Compound; Symmetry; Method; Remark; Result
Ga5AlMg2Ba2; C222, orthorhombic; MACE-MPA-0 (machine-learned potential); -; cell volume per atom 24 Å³ per atom
ordered Sn0.375Si0.625; I-42m, tetragonal; LDA; -; calculated Eg (direct) 0.601 eV
SnTaSSe3; P3m1, trigonal; r2SCAN+D3(BJ); without LO-TO splitting; highest optical phonon frequency at Γ 340 1/cm
ordered Cd0.75Zn0.25Te; P-43m, cubic; r²SCAN; -; "lattice constant a 6.445 Å; calculated density 5.662 g/cm3; average distance from each atom to its closest neighbor 2.732 Å"
AuKCl2; R-3m, rhombohedral; LDA; -; cell volume per atom 34 Å³ per atom
Ga3In2As3P2; R3m, rhombohedral; PET-OMat-S (machine-learned potential); -; bulk modulus K 58 GPa
BaSr2InO; P4/mmm; HSE06; without LO-TO splitting; highest optical phonon frequency at Γ 203 1/cm
Li2BaI4; C2/m; MS2; doubtful: it includes the strain energy of another functional's geometry; enthalpy of formation -1.6 eV/atom